Formula & Space group & Case & Method & Remark & Result \\
\hline
amorphous InGaZnO_x (In/Ga/Zn molar ratio 5/1/6) & - & O atom (neighbours Ga at 1.94 Å (which has 4 O), Zn at 1.99 Å (4 O), Zn at 2.00 Å (4 O), Zn at 2.10 Å (4 O); 2.54 Å from the defect) at interstitial H (charge 0; as H on metal; nearest metals Ga at 1.8 Å, Zn at 2.6 Å, Zn at 2.7 Å, Ga at 2.7 Å and In at 3.1 Å) & LAK on r2SCAN geometries & a learned potential made the glass; this form is never the stable one in HSE06 & isotropic component of the ¹⁷O hyperfine tensor -32.2 MHz; ¹⁷O hyperfine tensor eigenvalue closest to zero -21.1 MHz; oxygen-17 principal hyperfine parameter A of intermediate magnitude -21.3 MHz; ¹⁷O hyperfine principal value (largest in magnitude) -54.3 MHz \\
InGaZnO4 & P2/m & Al on Ga's site next to interstitial F, Ga and Zn ordered in rows, charge 0, spin 1/2, about C1 symmetry, nucleus: Ga with 5 O at 1.87 to 2.14 Å, 3.44 Å from the atom with the most spin & HSE06 & the isotropic part lacks core polarization & ⁶⁹Ga isotropic hyperfine coupling -33.0 MHz; anisotropic part (A∥ − a$_{iso}$)/2 of the ⁶⁹Ga hyperfine interaction 0.86 MHz \\
PH* dissociation to H* and P* on the Al/Co-terminated CoAl(110) surface & - & - & rev-vdW-DF2 & this method missed its lab check; the saddle is mainly another motion than the bond's breaking & activation energy (E$_a$) relative to the adsorbed reactant state 0.42 eV \\
t-hafnium oxide & - & Pb$_\text{Hf}$ & DD-RSH-CAM & this charge state isn't settled & minimum Pb–O interatomic distance in charge state +2 2.04 Å; Pb dopant offset from the lattice site at q = +2 0.27 Å; minimum Pb–O interatomic distance in charge state 0 2.08 Å; Pb dopant offset from the lattice site at q = 0 0.00 Å; minimum Pb–O interatomic distance in charge state -2 2.41 Å; Pb dopant offset from the lattice site at q = -2 0.00 Å \\
6-atom ruthenium cluster on the α-cristobalite SiO$_2$(101) surface functionalized with 4.9 Si-CH$_3$ groups/nm² & - & lowest form found, unreacted with the surface & r2SCAN+rVV10 & this method missed its lab check & energy per atom above the bulk-metal reference 3.19 eV; E$_b$/n relative to isolated gas-phase atoms (positive = bound) 3.48 eV \\
gaseous Cu(CO)2⁻ & - & triplet, anion of: dicarbonylcopper & B2GP-PLYP-D3(BJ)//ωB97X-D3(BJ) & the singlet is spin-contaminated, so the true gap is probably about twice this & ΔE(triplet → singlet) excluding zero-point energy 0.44 eV \\
amorphous In-Ga-Zn oxide (In:Ga:Zn = 1:3:2) & - & O atom (bonded to 3 In and 1 Zn at 1.97 to 2.26 Å), defect-free, quenched sample 4 & LAK on r2SCAN geometries & such values missed their lab check; a learned potential made the glass & C_Q(¹⁷O) 2.33 MHz \\
amorphous In-Zn-O with In:Zn = 1:1 & - & Zn atom (bonded to 4 O; 3.21 Å from the defect) at interstitial H (charge -1; as H on metal; nearest metals Zn at 1.8 Å, In at 1.9 Å, Zn at 2.0 Å, Zn at 3.0 Å and In at 3.1 Å) & LAK on r2SCAN geometries & such values missed their lab check; a learned potential made the glass; it may ionize in a larger cell; usually not the lowest form at this charge; the sign means little, as η is near 1 & ⁶⁷Zn quadrupole coupling constant (C_Q) 14.9 MHz \\
reaction CoH(PF3)4(g) + SiH4(g) → CoSi(s) + 4 PF3(g) + 5/2 H2(g) & - & - & ωB97M(2) with measured sublimation enthalpies and rev-vdW-DF2's formation energy of the solid & the same calculation in ωB97M-V missed its lab check & ΔH$_{rxn}$(298 K) 2.68 eV \\
the gas-phase dissociation NHCl → NH + Cl & - & - & PBE0-D3(BJ)//ωB97X-D3(BJ) & not checked against measurements & dissociation energy at 0 K 2.75 eV \\
4H-silicon carbide & No. 186 & (Cl$_\text{C}$–F$_\text{i}$) defect complex, in its lowest form at each charge & DD-r2SCAN & not checked against measurements & Ω$_{rel}$ at q = 0 19.9 Å3; dE_f/dε for biaxial strain in the (001) plane, tension positive, q = 0 -526 meV/%; minimum ∂E$_{form}$/∂ε over orientations, uniaxial tension along [100] with lateral relaxation, charge state 0 -247 meV/%; strain derivative of the defect formation energy for uniaxial stress along [100] (tensile strain positive), charge state 0, maximum over defect orientations -171 meV/% \\
CuAu-type InGaAs$_2$ & - & v$_\text{Ga}$, In and Ga in alternate (001) planes (the real alloy is mostly random), charge -3, atom: Ga with 4 As at 2.42 to 2.52 Å, 4.1 Å from the defect & HSE06 ΔSCF on r2SCAN geometries & such values missed their lab check, which had only other elements; one k-point can split like atoms by about 0.3 eV & ΔE$_B$(Ga 2p) relative to the perfect crystal -0.82 eV \\
gas-phase reaction SiH2I2 → SiH2I + I & - & - & a collision-limit estimate on ωB97M-V//PBE0-D3(BJ) with Lindemann falloff & not checked against measurements & log10(k$_{max}$ / s⁻¹) at 300 °C in 100 Pa N$_2$, with k$_{max}$ an upper bound on the rate constant -12.5 \\
single Hf atom on freestanding 1H-MoSe$_2$ monolayer with one Se vacancy in the top Se layer & - & at the transition state for passing through & r2SCAN+rVV10 & the highest hop lies on one face, not in the crossing & E$_{def}$(sheet) 2.02 eV \\
elementary step CH$_2$CN* → CH$_2$* + CN* on Si-terminated IrSi(011) (b < a < c setting) & - & - & r2SCAN+rVV10//rev-vdW-DF2 & not checked against measurements & reaction energy with each species adsorbed separately 0.50 eV \\
gaseous HfCl3(NH2)⁺ & - & doublet, cation of: amidotrichlorohafnium & ωB97X-D3(BJ) & - & centre-to-ligand Hf–Cl distance 2.281 Å; r(Hf-N) 2.257 Å; ∠Cl–Hf–Cl 116 degrees; minimum Cl-Hf-N angle 100 degrees; maximum bond angle θ(Cl-Hf-N) 103 degrees \\
dissociation of adsorbed SiBr$_3$CH$_3$ into SiBr$_2$CH$_3$* and Br* on Si-terminated C54 TiSi$_2$(111) & - & - & r2SCAN+rVV10//rev-vdW-DF2 & not checked against measurements & reaction energy with each species adsorbed separately -0.64 eV \\
a-Si$_3$N$_4$ slab terminated by NH$_2$ (4.3 nm⁻²) and NH (4.3 nm⁻²) & - & reaction [C6H5S]* + HfCp(NMe2)3 → NMe2* + [C6H5S]Hf(C5H5)(NMe2)2 (HfCp(NMe2)3 = (cyclopentadienyl)tris(dimethylamido)hafnium) at a full inhibitor layer of benzenethiol (bound by PhSH + NH2* → C6H5S* + NH3; 3.4 per nm²), less one molecule per cell,, 1.16 nm² cell, gas at 10 Pa & transition-state theory on ωB97M-V//r2SCAN+rVV10 & not checked against measurements; from a constrained structure, not a true saddle; its edge-sharing tetrahedra may be unusually reactive; one patch of a glass that a learned potential made; the final products' energy is unknown; the slab has a lower form; with estimated vibrations & log10 of net reaction events per site per second at 150 °C, disregarding competing reactions -42.9; log10 of net reaction events per site per second at 250 °C, disregarding competing reactions -35.8; log10 of net reaction events per site per second at 350 °C, disregarding competing reactions -30.9 \\
Mo(CO)6 on CO-precovered Mo(110) (9.1 CO/nm²) & - & 1.75 nm² surface supercell & optB88-vdW//rev-vdW-DF2 & a rough estimate, and no saddle; the path's top lies elsewhere & penetration barrier through the adlayer, relative to the gas-phase molecule 0.07 eV \\
defective SrHfO$_3$ (perovskite, 8 f.u. cell, 1 Hf vacancy + 2 O vacancies) & - & lowest arrangement found, stress-free, space group P1 & GGA-PBEsol & not checked against measurements & min. optical phonon freq. at Γ (37 atoms/cell, no NAC) 43 cm-1; max. optical phonon freq. at Γ (37-atom cell, no NAC) 812 cm-1 \\
rock salt Al0.83Sc0.17N with compensating vacancies on 4.17% of the cation sites and compensating vacancies on 4.17% of the N sites & - & stress-free, one quasi-random Al38Sc8N46 cell & LDA & the same calculation in r2SCAN+rVV10 missed its lab check & E − E$_{wz}$ 17.7 meV per formula unit \\
InN & P63mc & I2 stacking fault on (0001), with 2×10²⁰ free holes per cm³ & HSE06 on r2SCAN geometries & not checked against measurements & fault energy per unit area 99.8 mJ/m² \\
t-ZrO$_2$:Y (P42/nmc) with 6.25% Y on the cation sublattice and 1.56% charge-compensating V_O on the O sublattice & - & clamped to the polar phase's (111) plane at +1% biaxial strain, in its own lowest orientation, one quasi-random Zr30Y2O63 cell & r²SCAN & not checked against measurements; the tetragonal cell has distorted in this method & smallest of the three pseudocubic lattice parameters 5.124 Å; intermediate pseudocubic lattice parameter 5.129 Å; longest edge of the pseudocubic cell 5.242 Å \\
Al$_2$O$_3$/4H-SiC(0001) interface & - & C atom (bonded to 3 Si at 1.82 to 1.85 Å and 1 Al at 2.33 Å; 0.0 Å from the defect's centre; 0.9 Å into the 4H-SiC from the interface at the C face (000-1) of 4H-SiC) at a C dangling bond (backed by three Si) (charge -1; 0.9 Å into the 4H-SiC from the interface at the C face (000-1) of 4H-SiC) in a stack & r2SCAN ΔSCF on HSE06 geometries & atoms' shifts narrowly missed their lab check; one small model of the interface & C 1s XPS chemical shift from the mean binding energy in the defect-free 4H-SiC interior -1.23 eV \\